First-principles data

Q: What does HISS give for LaTiAu2Ga (space group I-4m2)?
A: The K0 is 103 GPa.

Q: What does BEEF-vdW give for ordered MgVI0.5Br3.5 (space group Cm) (remark: not the ground state)?
A: The maximum local spin moment is 2.682 Bohr magnetons.

Q: What does HSE06 hybrid DFT give for V4C3 (space group C2/m)?
A: The lowest ω_opt(Γ) (< 0 if imaginary) is 224.9 cm-1.

Q: What does r2SCAN meta-GGA give for ZrPd3 (space group I4/mmm) (constrained to the TaPd3 lattice)?
A: The phonon-limited basal-plane resistivity at 300 K is 8.066 micro-ohm cm, the c-axis ρe-ph at 300 K is 7.976 micro-ohm cm, the EPC constant λ is 0.138 and the electron mean free path at 300 K is 21.88 nm.

Q: What does DFT (PBEsol) give for In2Pd3Zn (space group P4/mmm)?
A: The K0 is 147 GPa.

Task: estimate the DFT (PBEsol) result for Ca2ScTaO6 (space group Fm-3m).
Answer: ⟨ε∞⟩ 4.768, directionally averaged long-wavelength refractive index 2.184 and birefringence (ne − no) 0.000

Task: estimate the DFT (PBEsol) result for Mo2Ru3Al (space group P4/mmm).
Answer: lowest ω_opt(Γ) (< 0 if imaginary) 105.6 cm-1

Task: estimate the BEEF-vdW result for HfS (space group I41md) (-3% biaxial (001) strain at constant perpendicular cell length).
Answer: lowest ω_opt(Γ) (< 0 if imaginary) 131.0 cm-1

Q: What does DFT (PBEsol) give for BeCuAgSiS4 (space group I-4)?
A: The conduction-band effective mass is 0.28 mₑ.

Task: estimate the DFT (PBEsol) result for Mg2CuInS4 (space group I-42m) (remark: doubtful).
Answer: total (electronic + ionic) dielectric constant 9

Task: estimate the r2SCAN meta-GGA result for Sc2RuPd (space group P4/mmm).
Answer: K0 137 GPa

Task: estimate the r2SCAN meta-GGA result for Ca2MgCo2 (space group Immm) (remark: doubtful: it relaxed to a cell whose proportions differ from the given one's by over 8%).
Answer: V/N 22 Å³ per atom

Q: What does r2SCAN meta-GGA give for W2N (space group Pnnm)?
A: The average DOS within approximately ±0.2 eV of the Fermi level is 0.533 states/eV per atom, the direction-averaged Drude plasma frequency is 5.682 eV and the ρ × λ (directional average) is 8.717 10⁻¹⁶ Ω m².

Task: estimate the PET-MAD-S 1.6 (machine-learned potential) result for MgAg2SiSe4 (space group I-42m).
Answer: formation energy -0.6 eV/atom

Q: What does r2SCAN meta-GGA give for Pd4Ag3 (space group I4/mmm)?
A: The formation energy is -0.1 eV/atom.

Q: What does r2SCAN+rVV10 give for ordered Sn0.5Ge0.5O (space group P4mm) (biaxially strained by -4.5% in the (001) plane)?
A: The E_strain is 48.75 meV/atom and the average in-plane stress (σxx + σyy)/2 (tensile > 0) is -12.12 GPa.